Relaxed structures from a DFT study of F on C's site at the Si core of the Frank partial of vacancy type in SiC (P63mc)

They can include metastable forms and reference structures, such as a clean host or a free molecule. Learned potentials proposed many of the starting structures, and made any amorphous part.

The defect in the perfect supercell (C383FSi384, charge +1), relaxed in r2SCAN:
768
Lattice="15.992 -20.1532 0 15.992 20.1532 0 0 0 12.3107" pbc="T T T"
C 10.663 -13.226 -0.001
C 8.885 -10.7 0
Si 10.661 -10.075 -0.001
C 21.323 -8.185 0
Si 17.768 -7.554 -0.001
Si 23.099 -7.556 0.003
C 17.768 -5.66 0
C 23.1 -5.662 0.005
Si 15.991 -5.037 -0.001
Si 21.322 -5.038 0.003
Si 26.652 -5.041 0.009
C 26.658 -3.151 0.011
C 15.991 -3.149 -0.001
C 21.324 -3.149 0.004
Si 19.546 -2.519 0.001
Si 24.878 -2.519 0.008
C 19.548 -0.624 0.001
C 24.887 -0.624 0.007
C 30.317 -0.604 0.044
Si 21.325 -0.001 0.003
Si 26.664 0.001 0.009
C 15.993 1.887 -0.001
C 21.326 1.888 0.003
C 26.661 1.889 0.005
Si 17.77 2.517 0.001
Si 23.101 2.519 0.003
Si 28.434 2.524 0.001
C 17.77 4.412 0.001
C 23.102 4.413 0.002
Si 15.993 5.033 0
Si 21.324 5.036 0.001
Si 26.655 5.04 0.001
C 15.993 6.922 0.001
C 21.325 6.925 0.001
Si 14.216 7.551 0
Si 19.547 7.552 0.001
Si 24.877 7.558 0
C 14.215 9.447 0.003
C 19.547 9.448 0.001
C 8.884 9.453 -0.001
Si 10.661 10.073 0.002
Si 15.992 10.064 0.003
Si 21.324 10.072 0
C 10.661 11.963 0.005
C 15.992 11.955 0.005
C 21.322 11.963 0
Si 12.437 12.589 0.007
Si 17.77 12.579 0.001
C 12.439 14.488 0.011
C 17.77 14.479 -0.001
Si 15.99 15.078 0.006
C 16.001 17.001 0.023
Si 14.229 17.648 0.024
Si 2.663 0.109 1.361
Si 15.106 -17.629 1.516
C 15.111 -15.74 1.533
Si 13.329 -15.112 1.536
Si 18.666 -15.1 1.527
C 13.329 -13.226 1.536
C 18.66 -13.217 1.534
Si 11.551 -12.594 1.538
Si 16.882 -12.588 1.534
C 11.55 -10.7 1.538
C 16.881 -10.696 1.536
C 22.212 -10.697 1.536
Si 7.997 -10.077 1.539
Si 13.327 -10.074 1.537
Si 18.658 -10.072 1.536
C 7.995 -8.187 1.538
C 13.326 -8.186 1.537
C 18.657 -8.185 1.538
C 23.988 -8.187 1.541
Si 9.772 -7.556 1.537
Si 15.103 -7.554 1.537
Si 20.434 -7.555 1.539
Si 25.764 -7.56 1.544
C 9.769 -5.661 1.536
C 15.102 -5.661 1.538
C 20.434 -5.661 1.541
C 25.766 -5.664 1.547
Si 7.993 -5.037 1.535
Si 13.325 -5.037 1.536
Si 18.657 -5.037 1.539
Si 23.987 -5.039 1.544
C 2.645 -3.15 1.537
C 23.99 -3.15 1.545
C 7.989 -3.148 1.532
C 13.325 -3.149 1.536
C 18.658 -3.149 1.54
Si 6.214 -2.515 1.529
Si 11.549 -2.518 1.534
Si 16.881 -2.519 1.538
Si 22.212 -2.519 1.542
Si 27.542 -2.521 1.55
C 6.211 -0.62 1.519
C 11.549 -0.624 1.532
C 16.882 -0.625 1.538
C 22.216 -0.624 1.542
C 27.564 -0.625 1.545
Si 7.995 0.003 1.528
Si 13.327 -0.001 1.535
Si 18.659 -0.001 1.539
Si 23.991 -0.001 1.543
Si 29.341 0.004 1.547
C 7.996 1.891 1.528
C 13.327 1.887 1.536
C 18.659 1.887 1.54
C 23.992 1.888 1.542
C 29.33 1.887 1.542
C 2.688 1.961 1.502
Si 9.775 2.52 1.532
Si 15.105 2.517 1.538
Si 20.436 2.518 1.541
Si 25.767 2.52 1.542
Si 4.465 2.551 1.519
C 4.455 4.436 1.527
C 9.774 4.414 1.534
C 15.104 4.411 1.538
C 20.436 4.412 1.54
C 25.768 4.414 1.54
Si 7.999 5.041 1.532
Si 13.328 5.034 1.537
Si 18.659 5.034 1.54
Si 23.989 5.038 1.54
C 7.997 6.928 1.535
C 13.327 6.923 1.539
C 18.659 6.923 1.54
C 23.99 6.926 1.539
Si 6.222 7.563 1.534
Si 11.55 7.554 1.538
Si 16.881 7.55 1.54
Si 22.212 7.555 1.54
C 11.548 9.448 1.54
C 16.881 9.446 1.542
C 22.212 9.451 1.539
Si 7.996 10.077 1.538
Si 13.325 10.066 1.542
Si 18.659 10.065 1.54
C 13.323 11.956 1.545
C 18.658 11.957 1.541
Si 15.099 12.573 1.544
Si 20.435 12.587 1.539
C 20.433 14.489 1.537
Si 13.323 15.102 1.55
Si 18.659 15.079 1.54
C 29.323 -3.153 1.553
C 15.1 14.469 1.55
Si 16.84 17.346 1.613
F 16.555 19.032 2.083
C 16.006 -18.311 3.05
C 3.469 -0.603 2.993
Si 5.296 0.01 3.037
Si 17.787 -17.629 3.057
C 17.768 -15.739 3.064
Si 15.996 -15.108 3.067
C 10.664 -13.227 3.077
C 15.994 -13.224 3.072
C 21.325 -13.219 3.074
Si 14.216 -12.592 3.075
Si 19.549 -12.588 3.073
C 8.885 -10.701 3.077
C 14.216 -10.699 3.075
C 19.547 -10.696 3.075
Si 10.662 -10.076 3.076
Si 15.992 -10.073 3.075
Si 21.324 -10.073 3.076
C 10.66 -8.187 3.076
C 15.992 -8.186 3.076
C 21.323 -8.186 3.078
Si 7.106 -7.557 3.076
Si 12.437 -7.555 3.075
Si 17.768 -7.554 3.076
Si 23.099 -7.556 3.08
C 7.101 -5.658 3.074
C 12.436 -5.661 3.075
C 17.768 -5.66 3.078
C 23.1 -5.662 3.083
Si 5.325 -5.035 3.076
Si 10.659 -5.037 3.074
Si 15.991 -5.037 3.076
Si 21.322 -5.038 3.081
Si 26.651 -5.043 3.087
C 26.655 -3.152 3.088
C 5.311 -3.14 3.067
C 10.657 -3.149 3.072
C 15.992 -3.149 3.076
C 21.324 -3.149 3.081
Si 3.534 -2.504 3.069
Si 8.881 -2.517 3.07
Si 14.215 -2.519 3.075
Si 19.546 -2.519 3.079
Si 24.876 -2.52 3.084
C 8.88 -0.623 3.066
C 14.216 -0.625 3.074
C 19.549 -0.624 3.078
C 24.882 -0.625 3.081
C 30.165 -0.648 3.126
Si 10.661 0 3.07
Si 15.993 -0.002 3.076
Si 21.325 -0.001 3.08
Si 26.656 -0.002 3.083
C 5.325 1.895 3.059
C 10.661 1.888 3.071
C 15.993 1.887 3.076
C 21.326 1.887 3.08
C 26.659 1.886 3.081
Si 7.109 2.522 3.067
Si 12.439 2.518 3.074
Si 17.77 2.517 3.078
Si 23.102 2.519 3.081
Si 28.431 2.521 3.079
C 7.109 4.416 3.071
C 12.438 4.412 3.076
C 17.77 4.411 3.078
C 23.102 4.413 3.079
C 28.434 4.412 3.075
Si 5.337 5.049 3.07
Si 10.662 5.036 3.074
Si 15.993 5.033 3.078
Si 21.324 5.035 3.079
Si 26.654 5.039 3.078
C 10.661 6.924 3.076
C 15.993 6.922 3.079
C 21.325 6.924 3.079
Si 8.886 7.558 3.075
Si 14.215 7.55 3.078
Si 19.547 7.552 3.079
Si 24.878 7.558 3.078
C 14.214 9.445 3.081
C 19.547 9.448 3.08
C 8.884 9.452 3.077
Si 10.66 10.072 3.079
Si 15.991 10.063 3.082
Si 21.323 10.072 3.078
C 10.66 11.962 3.083
C 15.989 11.953 3.087
C 21.322 11.963 3.078
Si 12.436 12.585 3.085
Si 17.771 12.573 3.083
C 12.438 14.484 3.089
C 17.765 14.47 3.084
Si 15.968 15.026 3.123
C 15.953 16.892 3.148
Si 14.188 17.591 3.114
Si 31.848 0.017 3.307
Si 15.098 -17.635 4.622
C 15.109 -15.747 4.604
Si 13.326 -15.115 4.613
Si 18.659 -15.11 4.606
C 13.33 -13.228 4.614
C 18.658 -13.224 4.609
Si 11.551 -12.595 4.615
Si 16.882 -12.591 4.611
C 11.551 -10.701 4.615
C 16.881 -10.698 4.613
C 22.212 -10.698 4.615
Si 7.996 -10.077 4.616
Si 13.327 -10.075 4.614
Si 18.658 -10.072 4.613
C 7.994 -8.187 4.614
C 13.326 -8.187 4.614
C 18.657 -8.185 4.615
C 23.988 -8.188 4.619
Si 9.772 -7.556 4.614
Si 15.103 -7.555 4.614
Si 20.434 -7.555 4.617
Si 25.763 -7.56 4.622
C 9.769 -5.661 4.612
C 15.102 -5.661 4.615
C 20.435 -5.661 4.619
C 25.765 -5.664 4.625
Si 7.993 -5.037 4.612
Si 13.325 -5.037 4.614
Si 18.657 -5.037 4.617
Si 23.987 -5.039 4.623
C 2.657 -3.153 4.613
C 23.99 -3.15 4.624
C 29.305 -3.168 4.647
C 7.987 -3.147 4.607
C 13.325 -3.149 4.613
C 18.658 -3.149 4.617
Si 6.21 -2.515 4.604
Si 11.548 -2.518 4.611
Si 16.881 -2.519 4.616
Si 22.211 -2.519 4.62
Si 27.529 -2.528 4.635
C 6.193 -0.62 4.583
C 11.549 -0.624 4.608
C 16.882 -0.625 4.615
C 22.215 -0.625 4.619
C 27.523 -0.632 4.636
Si 2.653 0.005 4.585
Si 7.985 0.001 4.597
Si 13.327 -0.001 4.612
Si 18.659 -0.001 4.617
Si 23.99 -0.001 4.622
C 2.66 1.888 4.598
C 7.992 1.889 4.605
C 13.327 1.887 4.613
C 18.66 1.887 4.617
C 23.992 1.887 4.62
C 29.317 1.883 4.622
Si 4.444 2.524 4.602
Si 9.773 2.519 4.609
Si 15.105 2.517 4.615
Si 20.436 2.517 4.619
Si 25.766 2.519 4.62
C 4.442 4.417 4.605
C 9.773 4.413 4.612
C 15.104 4.411 4.616
C 20.437 4.412 4.618
C 25.768 4.413 4.617
Si 7.998 5.039 4.61
Si 13.328 5.034 4.615
Si 18.659 5.034 4.617
Si 23.989 5.037 4.618
C 7.997 6.927 4.613
C 13.327 6.922 4.617
C 18.659 6.923 4.618
C 23.99 6.926 4.617
Si 16.882 7.55 4.618
Si 6.222 7.562 4.612
Si 11.549 7.553 4.616
Si 22.212 7.555 4.617
C 11.547 9.447 4.618
C 16.881 9.445 4.621
C 22.212 9.451 4.617
Si 7.996 10.077 4.616
Si 13.323 10.063 4.621
Si 18.659 10.066 4.62
C 13.319 11.951 4.625
C 18.658 11.956 4.621
Si 15.094 12.563 4.636
Si 20.434 12.591 4.617
C 20.431 14.489 4.614
Si 13.315 15.092 4.638
Si 18.656 15.103 4.619
C 0.873 -0.647 4.665
Si 29.277 -0.003 4.66
C 15.085 14.448 4.653
Si 16.869 17.592 4.654
Si 17.771 -17.629 6.143
C 17.771 -15.738 6.144
Si 15.996 -15.112 6.148
C 15.993 -13.226 6.148
C 21.324 -13.224 6.149
Si 19.548 -12.591 6.148
C 5.326 -3.15 6.146
C 10.657 -3.149 6.149
Si 3.553 -2.52 6.149
Si 8.881 -2.518 6.146
C 3.547 -0.624 6.119
C 8.877 -0.623 6.137
Si 5.328 0.003 6.132
Si 10.659 -0.001 6.144
C 5.329 1.89 6.139
C 10.661 1.887 6.148
Si 7.109 2.522 6.144
C 7.108 4.415 6.148
Si 5.333 5.042 6.146
C 15.992 -18.268 6.151
C 10.663 -13.226 6.155
Si 14.216 -12.593 6.152
C 8.885 -10.701 6.154
C 14.216 -10.699 6.153
C 19.547 -10.698 6.151
Si 10.662 -10.076 6.154
Si 15.992 -10.073 6.152
Si 21.323 -10.073 6.153
C 10.66 -8.187 6.152
C 15.991 -8.186 6.153
C 21.323 -8.186 6.156
Si 7.108 -7.558 6.154
Si 12.437 -7.556 6.153
Si 17.768 -7.554 6.154
Si 23.099 -7.556 6.158
C 7.105 -5.662 6.152
C 12.436 -5.661 6.152
C 17.768 -5.66 6.155
C 23.1 -5.661 6.161
Si 5.33 -5.04 6.153
Si 10.659 -5.038 6.151
Si 15.991 -5.037 6.154
Si 21.322 -5.037 6.159
Si 26.648 -5.044 6.169
C 26.65 -3.154 6.172
C 15.992 -3.149 6.154
C 21.325 -3.149 6.16
Si 14.215 -2.519 6.152
Si 19.547 -2.519 6.157
Si 24.872 -2.52 6.166
C 14.216 -0.625 6.151
C 19.549 -0.624 6.157
C 24.873 -0.626 6.166
C 30.198 -0.63 6.178
Si 15.993 -0.002 6.153
Si 21.326 -0.001 6.159
Si 26.642 -0.001 6.173
Si 31.972 -0.002 6.198
C 15.993 1.887 6.154
C 21.326 1.887 6.158
C 26.655 1.887 6.162
Si 12.439 2.517 6.151
Si 17.771 2.517 6.156
Si 23.102 2.518 6.159
Si 28.427 2.523 6.163
C 12.439 4.412 6.153
C 17.771 4.411 6.156
C 23.103 4.412 6.157
C 28.433 4.415 6.154
Si 10.663 5.036 6.152
Si 15.993 5.033 6.155
Si 21.325 5.035 6.157
Si 26.653 5.039 6.156
C 10.662 6.924 6.154
C 15.993 6.922 6.157
C 21.325 6.924 6.156
Si 8.886 7.557 6.152
Si 14.216 7.551 6.156
Si 19.547 7.552 6.157
Si 24.877 7.558 6.155
C 14.215 9.446 6.159
C 19.547 9.448 6.158
C 8.884 9.452 6.155
Si 10.66 10.072 6.157
Si 15.993 10.062 6.162
Si 21.324 10.072 6.156
C 15.993 11.95 6.168
C 10.658 11.961 6.161
C 21.322 11.963 6.155
Si 12.433 12.585 6.166
Si 17.768 12.584 6.16
C 12.431 14.481 6.174
C 17.765 14.483 6.158
Si 15.985 15.092 6.176
C 15.98 16.985 6.183
Si 14.205 17.624 6.18
Si 15.102 -17.625 7.691
C 15.105 -15.734 7.685
Si 13.327 -15.11 7.692
Si 18.661 -15.108 7.683
C 13.328 -13.224 7.692
C 18.659 -13.222 7.686
Si 11.55 -12.593 7.693
Si 16.883 -12.589 7.687
C 11.55 -10.699 7.692
C 16.881 -10.697 7.689
C 22.212 -10.698 7.691
Si 7.997 -10.078 7.693
Si 13.326 -10.074 7.691
Si 18.658 -10.072 7.69
C 7.996 -8.188 7.692
C 13.326 -8.186 7.691
C 18.657 -8.185 7.692
C 23.987 -8.188 7.697
Si 9.773 -7.557 7.691
Si 15.103 -7.554 7.692
Si 20.434 -7.554 7.694
Si 25.763 -7.559 7.701
C 9.771 -5.662 7.69
C 15.102 -5.661 7.692
C 20.434 -5.66 7.697
C 25.764 -5.664 7.706
Si 7.996 -5.039 7.69
Si 13.325 -5.038 7.691
Si 18.657 -5.037 7.695
Si 23.986 -5.039 7.702
C 2.664 -3.153 7.69
C 7.994 -3.15 7.686
C 29.317 -3.155 7.716
C 13.325 -3.15 7.69
C 18.658 -3.149 7.695
C 23.989 -3.15 7.705
Si 6.221 -2.518 7.683
Si 11.548 -2.519 7.688
Si 16.88 -2.519 7.693
Si 22.211 -2.519 7.7
Si 27.539 -2.522 7.71
C 0.894 -0.63 7.696
C 6.222 -0.623 7.669
C 11.548 -0.624 7.684
C 16.882 -0.625 7.693
C 22.215 -0.624 7.7
C 27.542 -0.626 7.709
Si 2.671 0.002 7.666
Si 8 0.001 7.678
Si 13.327 -0.001 7.688
Si 18.659 -0.001 7.695
Si 23.99 -0.001 7.705
Si 29.313 0.001 7.716
C 2.668 1.89 7.676
C 7.997 1.889 7.682
C 13.327 1.887 7.69
C 18.66 1.887 7.695
C 23.991 1.887 7.7
C 29.321 1.889 7.699
Si 4.447 2.524 7.679
Si 9.775 2.52 7.686
Si 15.105 2.517 7.692
Si 20.436 2.517 7.697
Si 25.766 2.52 7.701
C 4.444 4.418 7.684
C 9.774 4.414 7.689
C 15.104 4.411 7.694
C 20.437 4.412 7.696
C 25.768 4.414 7.696
Si 7.999 5.04 7.687
Si 13.328 5.034 7.692
Si 18.659 5.034 7.695
Si 23.989 5.038 7.696
C 7.997 6.928 7.69
C 13.327 6.923 7.695
C 18.659 6.922 7.695
C 23.99 6.926 7.694
Si 6.222 7.561 7.688
Si 11.551 7.554 7.693
Si 16.882 7.55 7.697
Si 22.212 7.555 7.695
C 11.549 9.449 7.696
C 16.882 9.445 7.699
C 22.212 9.451 7.694
Si 7.996 10.077 7.694
Si 13.326 10.069 7.698
Si 18.659 10.069 7.697
C 13.325 11.959 7.703
C 18.658 11.96 7.697
Si 15.101 12.584 7.705
Si 20.435 12.592 7.694
C 15.1 14.481 7.712
C 20.433 14.489 7.692
Si 13.323 15.107 7.71
Si 18.658 15.108 7.694
Si 16.881 17.627 7.709
C 15.997 -18.257 9.222
Si 17.775 -17.622 9.214
C 17.772 -15.73 9.221
Si 15.995 -15.1 9.221
C 10.663 -13.225 9.232
C 15.994 -13.217 9.225
C 21.325 -13.221 9.226
Si 14.215 -12.589 9.23
Si 19.549 -12.586 9.224
C 8.885 -10.7 9.232
C 14.215 -10.697 9.23
C 19.547 -10.694 9.228
Si 10.661 -10.075 9.231
Si 15.992 -10.072 9.229
Si 21.324 -10.072 9.23
C 10.661 -8.187 9.231
C 15.992 -8.185 9.23
C 21.323 -8.185 9.233
Si 7.108 -7.559 9.231
Si 12.438 -7.555 9.23
Si 17.768 -7.554 9.231
Si 23.099 -7.556 9.236
C 7.107 -5.663 9.229
C 12.437 -5.661 9.23
C 17.768 -5.66 9.233
C 23.099 -5.662 9.239
Si 5.333 -5.041 9.228
Si 10.661 -5.038 9.229
Si 15.991 -5.037 9.232
Si 21.322 -5.037 9.236
Si 26.652 -5.04 9.245
C 5.332 -3.151 9.225
C 10.659 -3.15 9.228
C 15.991 -3.149 9.232
C 21.324 -3.149 9.238
Si 3.561 -2.52 9.22
Si 8.885 -2.518 9.225
Si 14.214 -2.519 9.23
Si 19.546 -2.519 9.235
Si 24.879 -2.519 9.244
C 3.573 -0.624 9.189
C 8.888 -0.624 9.217
C 14.214 -0.625 9.229
C 19.548 -0.624 9.235
C 24.887 -0.624 9.245
C 30.219 -0.623 9.247
Si 0.005 0.008 9.218
Si 5.346 0.004 9.207
Si 10.665 0 9.223
Si 15.993 -0.002 9.231
Si 21.324 -0.001 9.238
C 5.336 1.892 9.216
C 10.663 1.888 9.225
C 15.993 1.887 9.232
C 21.326 1.888 9.236
C 26.659 1.888 9.241
Si 7.114 2.523 9.221
Si 12.44 2.518 9.229
Si 17.77 2.517 9.233
Si 23.101 2.519 9.238
Si 28.432 2.523 9.238
C 7.11 4.417 9.225
C 12.439 4.412 9.231
C 17.77 4.411 9.234
C 23.102 4.413 9.235
C 28.432 4.416 9.232
Si 5.336 5.045 9.222
Si 10.664 5.037 9.229
Si 15.993 5.033 9.233
Si 21.324 5.036 9.235
Si 26.654 5.04 9.234
C 10.662 6.926 9.231
C 15.993 6.922 9.234
C 21.325 6.925 9.234
Si 8.886 7.559 9.229
Si 14.216 7.552 9.234
Si 19.547 7.553 9.234
Si 24.877 7.558 9.233
C 14.216 9.448 9.236
C 19.548 9.448 9.235
C 8.885 9.453 9.232
Si 10.662 10.074 9.235
Si 15.993 10.067 9.237
Si 21.324 10.073 9.233
C 10.661 11.964 9.239
C 15.993 11.958 9.241
C 21.323 11.963 9.232
Si 12.437 12.592 9.242
Si 17.769 12.588 9.235
C 12.439 14.49 9.249
C 17.769 14.486 9.235
Si 15.993 15.107 9.243
C 26.658 -3.149 9.25
Si 26.665 0.001 9.251
C 15.994 16.999 9.253
Si 14.218 17.634 9.25
Si 15.103 -17.602 10.749
C 0.929 -0.624 10.714
C 6.234 -0.622 10.745
Si 2.698 0.009 10.713
C 15.104 -15.717 10.756
Si 13.326 -15.104 10.767
Si 18.666 -15.094 10.754
C 13.326 -13.219 10.769
C 18.661 -13.213 10.761
Si 11.549 -12.591 10.771
Si 16.882 -12.586 10.765
C 11.549 -10.698 10.77
C 16.881 -10.695 10.768
C 22.212 -10.696 10.768
Si 7.997 -10.077 10.771
Si 13.326 -10.073 10.77
Si 18.658 -10.071 10.768
C 7.995 -8.188 10.771
C 13.326 -8.186 10.77
C 18.657 -8.185 10.77
C 23.988 -8.187 10.774
Si 9.773 -7.557 10.77
Si 15.103 -7.554 10.77
Si 20.434 -7.554 10.772
Si 25.764 -7.559 10.777
C 9.771 -5.662 10.769
C 15.102 -5.661 10.77
C 20.434 -5.661 10.774
C 25.765 -5.663 10.781
Si 7.996 -5.039 10.767
Si 13.326 -5.038 10.769
Si 18.657 -5.037 10.773
Si 23.987 -5.039 10.778
C 2.668 -3.153 10.765
C 7.994 -3.15 10.766
C 13.325 -3.15 10.769
C 18.657 -3.149 10.773
C 23.99 -3.15 10.78
C 29.332 -3.143 10.797
Si 6.221 -2.517 10.762
Si 11.549 -2.519 10.767
Si 16.88 -2.519 10.771
Si 22.212 -2.519 10.777
Si 27.55 -2.517 10.788
C 11.549 -0.624 10.765
C 16.881 -0.624 10.771
C 22.216 -0.624 10.776
C 27.575 -0.621 10.794
Si 8.007 0.002 10.755
Si 13.327 -0.001 10.768
Si 18.658 -0.001 10.773
Si 23.992 0 10.78
Si 29.362 0.009 10.799
C 2.674 1.899 10.751
C 8.001 1.891 10.759
C 13.327 1.887 10.768
C 18.659 1.887 10.773
C 23.992 1.888 10.777
C 29.332 1.895 10.776
Si 4.454 2.531 10.753
Si 9.778 2.521 10.764
Si 15.105 2.517 10.77
Si 20.436 2.518 10.774
Si 25.767 2.521 10.777
C 4.447 4.424 10.76
C 9.775 4.415 10.767
C 15.104 4.411 10.771
C 20.436 4.412 10.773
C 25.768 4.414 10.774
Si 8.001 5.042 10.764
Si 13.328 5.035 10.77
Si 18.659 5.034 10.773
Si 23.989 5.038 10.774
C 7.997 6.929 10.767
C 13.327 6.923 10.772
C 18.659 6.923 10.773
C 23.99 6.926 10.772
Si 6.222 7.564 10.765
Si 11.551 7.555 10.771
Si 16.882 7.551 10.773
Si 22.212 7.556 10.773
C 16.882 9.446 10.775
C 11.55 9.45 10.773
C 22.212 9.451 10.772
Si 7.997 10.078 10.771
Si 13.326 10.07 10.775
Si 18.659 10.068 10.773
C 13.327 11.961 10.779
C 18.658 11.959 10.773
Si 15.102 12.584 10.778
Si 20.436 12.591 10.771
C 15.103 14.485 10.781
C 20.434 14.488 10.769
Si 13.326 15.114 10.787
Si 18.661 15.107 10.768
Si 16.897 17.638 10.774
C 3.593 -0.622 12.237
Si 0.152 0.11 12.234
C 16.008 -18.192 12.276
Si 17.786 -17.576 12.279
C 17.778 -15.702 12.291
Si 15.995 -15.1 12.298
C 15.992 -13.217 12.305
C 21.326 -13.217 12.303
Si 14.215 -12.588 12.307
Si 19.549 -12.586 12.304
C 14.215 -10.696 12.308
C 19.547 -10.695 12.307
Si 15.992 -10.072 12.308
Si 21.324 -10.073 12.308
C 10.66 -8.187 12.309
C 15.992 -8.185 12.309
Si 7.108 -7.558 12.309
Si 12.438 -7.555 12.309
C 7.104 -5.662 12.307
C 12.436 -5.661 12.308
Si 5.331 -5.04 12.305
Si 10.66 -5.038 12.307
C 5.321 -3.149 12.305
C 10.658 -3.149 12.306
Si 3.552 -2.513 12.291
Si 8.883 -2.518 12.304
Si 14.214 -2.519 12.308
C 8.883 -0.623 12.3
C 14.215 -0.625 12.307
Si 5.357 0.009 12.279
Si 10.663 0 12.304
Si 15.993 -0.001 12.309
C 5.339 1.898 12.292
C 10.662 1.888 12.304
Si 7.117 2.526 12.297
Si 12.44 2.518 12.307
C 7.112 4.419 12.302
C 12.439 4.412 12.308
C 28.436 4.416 12.309
Si 10.663 5.037 12.307
Si 5.34 5.052 12.298
C 10.662 6.925 12.309
Si 8.886 7.558 12.307
